DFT results

formula & system & functional & remark & result \\
\hline
free-standing (001) slab of tetragonal (P42/nmc) ZrO$_2$ with 6 cation layers & indexed on a 3.6 × 3.6 × 5.2 Å cell, with 1 HF taken up on each face per 26 Å² cell & one-shot HSE06 on r2SCAN+rVV10 orbitals and geometries & not checked against measurements; the film left that phase as it relaxed, and what it became depends on the search; sensitive to the arrangement of H; the k-mesh can miss a band edge & mean ionization potential (IP) of the top and bottom surfaces 8.74 eV; average electron affinity (EA) of the top and bottom surfaces 3.04 eV; calculated energy band gap (counting any surface states) 5.71 eV \\
m-Hf$_{0.5}$Zr$_{0.5}$O$_2$ (001) slab in vacuum (P21/c, 6 cation layers) & Hf and Zr in alternate planes, bare & r2SCAN+rVV10 & the same calculation in HSE06 missed its lab check; the k-mesh can miss a band edge & bulk-referenced ionization potential on the side with the higher vacuum level 7.73 eV; bulk-referenced ionization potential on the side with the lower vacuum level 7.62 eV \\
a free-standing (101) film of 6 cation layers cut from polar orthorhombic (Pca21) HfO2 & polar axis c, with 1 × (OH⁻ added on the positive face and H⁺ added on the negative face) per 36 Å² cell & HSE06 on r2SCAN+rVV10 geometries & not checked against measurements; sensitive to the arrangement of H; the k-mesh can miss a band edge & ionization energy at the positive polar face 6.94 eV; ionisation energy at the polarisation's negative face 6.76 eV; electron affinity (positive polarization face) 1.64 eV; E$_{ea}$ (negatively polarised face) 1.46 eV; calculated energy band gap (counting any surface states) 5.30 eV \\